Simulation summary

Crystal & Symmetry & Functional & Energy of formation [eV/atom] \\
\hline
orthorhombic C2TiZr & Pmmn & DFT-HSE06 & -0.94 \\
tetragonal Ga2MgNb & P4/mmm & DFT-PBEsol & -0.20 \\
Sb2AlAs3 & P-3m1 & PET-MAD-S 1.6 (machine-learned potential) & -0.02 \\
MgY3O & Pm-3m & SCAN+rVV10 & -1.37 \\
cubic CSn3Ta & Pm-3m & DFT-PBEsol & 1.16 \\
tetragonal MgNb2Rh3 & P4/mmm & DFT-PBEsol & -0.44 \\
rhombohedral Al3CuNbTa & R3m & DFT-r2SCAN & -0.46 \\
orthorhombic Cd5S2Se2Te & Imm2 & DFT (LDA) & -0.54 \\